First-principles data

Formula	Symmetry	Case	Method	Remark	Result
clean (10-10) surface of AlN	-	surface Al atom (bonded to 3 N, and to Cl of the adsorbate; 0.1 Å above the adsorbate-free surface's top heavy atom) beside reacted MoO2Cl2 (split into ClMoO2 (on Al and N) and Cl (on Al)), coverage 1.08 per nm²	r2SCAN+rVV10	other products may be lower	minimum Al–N bond length 1.79 Å; maximum bond distance r_max(Al–N) 1.95 Å; surface–adsorbate Al–Cl bond length 2.14 Å
a-InGaZnO4 cooled at a rate of 3 × 10¹² K/s	-	In atom (bonded to 5 O; 3.72 Å from the defect) at an O vacancy (charge 0; the missing O was bonded to 1 In and 2 Ga; nearest metals Ga at 1.5 Å, Ga at 1.7 Å, In at 2.4 Å, In at 3.2 Å and Ga at 3.6 Å)	DFT-r2SCAN	such values missed their lab check, which had only other elements; a learned potential made the glass; the sign means little, as η is near 1	¹¹⁵In nuclear quadrupole coupling constant (C_Q) 241 MHz; electric-field-gradient (EFG) asymmetry η 0.94
CH2CHCHCH2/θ-CuAl2(001) (Al-terminated)	-	-	rev-vdW-DF2	this method missed its lab check	E_ads (negative if bound) -1.81 eV; formation energy w.r.t. CH4(g) + H2(g) 2.96 eV
Cl substituting for Si at the coincidence interface of tetragonal WSi2(110) with Ti-terminated TiN(111)	-	one solute atom per 0.71 nm², matched at 4:9 surface cells, rotated by 0.2°, TiN strained by 1.2% and 0.4%	RPBE	the same calculation in r2SCAN missed its lab check; an idealized interface, with no sites tried inside the TiN; the conductor would break within itself first	Δ(2γ_int) per solute atom in the Rice-Wang model, solute on the WSi2 fracture surface (negative = embrittling) -3.76 eV
the fcc Cu(001) / 7 N atoms per nm² / fcc Cu(001) junction	-	listed from the bottom up, close-packed rows parallel	RPBE	the same calculation in r2SCAN missed its lab check; an idealized interface	minimum work of separation 1.07 J m⁻²
zircon (ZrSiO4)	-	lanthanum on the silicon site (LaSi)	DFT-HSE06	-	minimum La–O interatomic distance in charge state -1 2.13 Å; lanthanum displacement from the lattice site in the -1 charge state 0.80 Å
clean Ru(0001)	-	reaction Ru(EtCp)2 → C14H17Ru* + H* (by C-H scission; Ru(EtCp)2 = bis(ethylcyclopentadienyl)ruthenium) at a full inhibitor layer of butanoic acid (bound by nPrCOOH → C4H7O2* + ½ H2; 6.3 per nm²), less one molecule per cell,, 1.57 nm² cell, gas at 10 Pa	transition-state theory on rev-vdW-DF2//r2SCAN+rVV10	not checked against measurements; an unconfirmed saddle; the inhibitors move aside, over an unknown barrier; with estimated vibrations	Arrhenius activation energy of the surface reaction starting from the adsorbed state at 250 °C 2.13 eV; log10(k/s⁻¹) from the adsorbed state at 250 °C -7.6; log10 of the back-reaction rate constant in s⁻¹ at 250 °C 8.2; log10 of the reaction probability per impingement at T = 250 °C -22.8
P on Si's site near the interface of SiO2 on Si(001)	-	3.7 Å into the Si from interface 1	TASK	one site in one model; shallow levels aren't counted	stable charge state throughout the Si band gap 1 e
gas-phase reaction P(SiH3)Cl2 → PCl2 + SiH3	-	-	PBE0-D3(BJ)	-	ΔH_diss(298 K) of the bond 244.7 kJ/mol; molar reaction entropy Δ_rS_m at 298 K and 1 bar 159 J/(mol K)
benzaldehyde adsorbed on TiN(111), with a full layer of O in the places of the next N	-	coverage 1.08 per nm², intact	r2SCAN+rVV10	an idealized termination; a bond of the surface opens	adsorbate charge state from Bader charge analysis (net charge, electron gain negative) -0.15 e; work function change upon adsorption -1.44 eV
β-Si3N4	P63/m	Er on Si's site, charge -1, no free-carrier scattering, 1e20 defects/cm³	PBEsol (partly with r2SCAN force constants) + T-matrix and Boltzmann transport	the same calculation in r2SCAN missed its lab check on dopants that give free carriers; this method makes the pure crystal's conductivity far too high	average phonon-defect relaxation rate 1/τ at 2 THz, mass mismatch only 6.3 ns⁻¹; average phonon-defect relaxation rate 1/τ at 3 THz, mass mismatch only 73 ns⁻¹; average phonon-defect relaxation rate 1/τ at 4 THz, mass mismatch only 330 ns⁻¹; average phonon-defect relaxation rate 1/τ at 6 THz, mass mismatch only 140 ns⁻¹; average phonon-defect relaxation rate 1/τ at 8 THz, mass mismatch only 80 ns⁻¹; average phonon-defect relaxation rate 1/τ at 12 THz, mass mismatch only 65 ns⁻¹
clean (10-10) surface of GaN following HCl adsorption to a coverage of 9.1 molecules/nm²	-	0.99 nm² cell	r2SCAN+rVV10	a rebuilt layer, which a real surface needn't reach	initial mean Bader charge of surface Ga later bonded to 1 added Cl 1.55 e; mean QTAIM (Bader) atomic charge of surface Ga in the modified surface, 1 added Cl attached 1.68 e; initial mean bond distance to back-bonded N neighbours, intact bonds, for surface Ga that takes up 1 added Cl 1.867 Å; mean Ga–N back-bond length after modification, intact back bonds of surface Ga bonded to 1 added Cl 1.938 Å
amorphous In-Zn mixed oxide with a molar In-to-Zn ratio of 1:5	-	Zn atom (bonded to 5 O; 3.82 Å from the defect) at interstitial H (charge +1; as a hydroxyl; nearest metals Zn at 2.3 Å, Zn at 2.4 Å, Zn at 2.4 Å, Zn at 2.5 Å and Zn at 2.9 Å)	DFT-r2SCAN	not checked against measurements; a learned potential made the glass; includes a lasting rearrangement of the glass; without the cell's charged background, about 0.2 eV higher per unit of positive charge; with the core hole its sign may differ	initial-state zinc 1s core-electron binding energy minus its mean value in the film without defects -0.46 eV; initial-state zinc 1s core-electron binding energy minus that of the same atom without the defect -0.17 eV
C–N bond scission in CN* to give C* and N* on Ir(111) at a precoverage of 3.9 C/nm²	-	1.03 nm² cell	harmonic transition-state theory on rev-vdW-DF2	this method missed its lab check on clean surfaces' barriers; the barrier may be too high, as the path starts above the reactants' lowest state; the layer rearranges into a higher form than its reference, and a lower one may exist; the search may have missed a lower arrangement of the layer	log10 of the forward rate constant in s⁻¹ at 200 °C -10.9; log10 of the forward rate constant in s⁻¹ at 300 °C -6.9; log10 of the forward rate constant in s⁻¹ at 400 °C -4.1; lg(k_rev/s⁻¹) at 300 °C, site-normalised, unit coverages -1.1
the gas-phase dissociative ionization e⁻ + tBuNH2 → tBu + NH2⁺ + 2 e⁻	-	parent molecule: tert-butylamine	CCSD(T)//ωB97X-D3(BJ)	-	reaction threshold energy from thermochemistry at 0 K 14.75 eV
an O vacancy in amorphous In-Zn oxide (In:Zn = 2:1)	-	Fermi level at the conduction band minimum, against ½O2	DFT-HSE06	a learned potential made the glass; not checked against measurements	standard deviation over samples of the lowest formation energy plus long-range migration barrier, charge +2 0.17 eV
SiOCH(CH3)2 adsorbed on the silicon-terminated (021) face of the C49 polymorph of TiSi2 (a axis shortest, b axis longest)	-	-	rev-vdW-DF2	-	shortest adsorbate-surface Si-Si bond length 2.49 Å; shortest Si–Ti bond length between adsorbate and surface 2.69 Å; intra-adsorbate C–C bond length 1.52 Å; carbon–oxygen bond length in the adsorbate 1.46 Å; oxygen–silicon bond length in the adsorbate 1.65 Å
α-cristobalite SiO2(101) with 4.9 Q³ silanols/nm²	-	Cl atom (in Cl3HMo; bonded to Mo; accepting 2 H bonds from O; one of 3 alike) of the adsorbed product of the step O-MoCl4* + AlHMe2 → O-MoHCl3* + AlMe2Cl (earlier: MoCl5 binds at O-H and loses Cl as HCl), coverage 0.61 per nm²	PBEsol ΔSCF on r2SCAN+rVV10 geometries	its lab check passed, but had no case like this; the product may have lower forms	binding energy Eb of the chlorine 2p3/2 level with respect to the vacuum level of the surface without adsorbates (calibrated to one measured line) 205.20 eV
amorphous indium gallium zinc oxide with an atomic ratio of In:Ga:Zn = 2:2:1	-	In atom (bonded to 5 O and 1 H; to 6 O without the defect; 2.06 Å from the defect) at interstitial H (charge -1; as H on metal; nearest metals In at 1.8 Å, In at 2.1 Å, Ga at 3.3 Å, Zn at 3.4 Å and In at 3.6 Å)	HSE06 on r2SCAN geometries	such values missed their lab check, which had only other elements; a learned potential made the glass; usually not the lowest form at this charge	¹¹⁵In nuclear quadrupole coupling constant (C_Q) -144 MHz
dissociative electron ionisation of isolated Mo(CO)5(OH2) (products: Mo(CO)5, H2O⁺, 2 e⁻)	-	-	B2GP-PLYP-D3(BJ)//ωB97X-D3(BJ)	not checked against measurements	reaction threshold energy from thermochemistry at 0 K 13.31 eV
product complex for the gas-phase ligand-exchange reaction Zn(CH3)2 + AlCl3 → Zn(CH3)Cl + Al(CH3)Cl2	-	singlet	ωB97X-D3(BJ)	-	molar entropy at 298 K and 1 bar referenced to the isolated reactants -138.5 J/(mol K); additional inter-reactant Zn–Cl bond distance 2.33 Å; Mayer bond order (MBO) of the additional Zn–Cl bond linking the reactants 0.54; Hirshfeld charge of the first reactant fragment 0.12 e
amorphous In-Ga-Zn oxide (In:Ga:Zn = 3:1:2)	-	In atom (bonded to 5 O; 3.84 Å from the defect) at interstitial H (charge -1; as a hydroxyl; nearest metals In at 2.6 Å, In at 2.6 Å, Ga at 2.7 Å, Zn at 2.8 Å and In at 3.1 Å)	DFT-r2SCAN	such values missed their lab check, which had only other elements; a learned potential made the glass; it may ionize in a larger cell; metals trap two of the electrons, and in HSE06 such forms are almost never as stable as charge +1	¹¹⁵In nuclear quadrupole coupling constant (C_Q) 115 MHz; electric-field-gradient (EFG) asymmetry η 0.78
BH3 on unpassivated, bare Mo(110)	-	coverage 0.89 per nm², intact	r2SCAN+rVV10	-	shortest bond from adsorbate B to surface Mo 2.29 Å; shortest bond from adsorbate H to surface Mo 1.95 Å; largest change in B-H bond length on adsorption 0.093 Å
gas-phase oxidative addition MoCp2 + SiH4 → MoH(SiH3)Cp2	-	-	transition-state theory with Eckart tunneling on r2SCAN-D4//ωB97X-D3(BJ)	the same calculation in ωB97M-V missed its lab check on rates; spin-contaminated; needs a change of spin, so may be far slower; may be far slower at low pressure	log10 k_HPL (singlet pathway, T = 100 °C, k in cm³/molecule/s) -18.0; log10 k_HPL (singlet pathway, T = 200 °C, k in cm³/molecule/s) -16.9; log10 k_HPL (singlet pathway, T = 300 °C, k in cm³/molecule/s) -16.2; log10 k_HPL (singlet pathway, T = 400 °C, k in cm³/molecule/s) -15.7